When Au3 Hf2 Rh1 [P4mm, no. 99] is calculated with r2SCAN-L, the formation enthalpy is -0.6 eV atom⁻¹. When Al2 Rh1 Ru1 [Fm-3m, no. 225] (on the lattice of RuNiAl2) is calculated with DFT-HSE06, the mean density of states in a window of roughly ±0.2 eV centred on EF is 0.188 states/eV per atom and the ⟨vF⟩ is 11.80 10⁵ m/s. When ordered Ge0.5Si3.5C [R3m, no. 160] is calculated with DFT-r2SCAN, the bulk modulus is 110 GPa. When B1 Cu1 Hg1 S4 Zn1 [I-4, no. 82] is calculated with DFT-r2SCAN, the V/N is 18 Å3/atom. We ran PET-OMat-S (machine-learned potential) on Hg5Se4Te [R3m] and found that its bulk modulus is 39 GPa. When ordered Mg0.25Zn0.25Hg0.5S [I-42m, no. 121] is calculated with DFT-HSE06, the formation enthalpy is -0.8 eV atom⁻¹. We ran DFT-HSE06 on half-Heusler TaCoSn and found that its calculated bandgap energy is 1.5 eV. We ran rev-vdW-DF2+U on ordered Zr0.5Ti0.5GeO4 [Immm, no. 71] and found that its V/N is 11 Å3/atom.